Calculations on hydrogen substituting for oxygen (H_O) in amorphous InGaZnO4 generated with a cooling rate of 3 K/ps (charge: -1, H–Ga bond: 1.61 Å, H–Zn bond: 1.88 Å, nearest O to H: 2.70 Å) with r²SCAN (remark: a learned potential made the glass; this method's wavenumbers just missed their lab check) yield a highest hydrogen mode frequency, harmonic of 1726 cm^-1 and a net atomic charge of H from Bader analysis of -0.44 e.